First-principles data

the gas-phase dissociative ionization e⁻ + Mg(CF3)Cl → Mg(CF3)⁺ + Cl + 2 e⁻ by B2GP-PLYP-D3(BJ)//ωB97X-D3(BJ) (remark: not checked against measurements) -> thermochemical reaction threshold ΔE(0 K) 12.22 eV
the gas-phase dissociative electron attachment e⁻ + CH2FCHF → CH2FCH + F⁻, parent molecule: 1,2-difluoroethyl radical by r2SCAN-D4//ωB97X-D3(BJ) (remark: not checked against measurements; a ground state's spin is unsure) -> thermochemical reaction threshold ΔE(0 K) 1.86 eV
the gas-phase dissociative ionization e⁻ + BH2Ph → BHPh⁺ + H + 2 e⁻ by r2SCAN-D4//ωB97X-D3(BJ) (remark: not checked against measurements) -> thermochemical reaction threshold ΔE(0 K) 10.87 eV
gas-phase dissociative electron attachment e⁻ + Mo(cod)(CO) → Mo(CO)⁻ + cod, cod: 1,5-cyclooctadiene by r2SCAN-D4//ωB97X-D3(BJ) (remark: not checked against measurements; a ground state's spin is unsure) -> thermochemical reaction threshold ΔE(0 K) 2.07 eV
process BF$_2$(OH$_2$)(g) + e⁻ → BF(OH$_2$)(g) + F⁺(g) + 2e⁻ by CCSD(T)//ωB97X-D3(BJ) (remark: not checked against measurements; a ligand is only loosely held, with no true bond) -> thermochemical reaction threshold ΔE(0 K) 22.20 eV
gas-phase dissociative electron attachment e⁻ + Ru(allyl)(CO) → Ru(CO)⁻ + allyl by r2SCAN-D4//ωB97X-D3(BJ) (remark: not checked against measurements) -> thermochemical reaction threshold ΔE(0 K) 1.58 eV
gas-phase dissociative ionization e⁻ + Me2S → SMe + CH3⁺ + 2 e⁻, parent molecule: dimethyl sulfide by B2GP-PLYP-D3(BJ)//ωB97X-D3(BJ) (remark: not checked against measurements) -> thermochemical reaction threshold ΔE(0 K) 12.76 eV
the gas-phase dissociative electron attachment e⁻ + MeNO2 → NO2⁻ + CH3, parent molecule: nitromethane by ωB97M-V//ωB97X-D3(BJ) (remark: not checked against measurements) -> thermochemical reaction threshold ΔE(0 K) 0.31 eV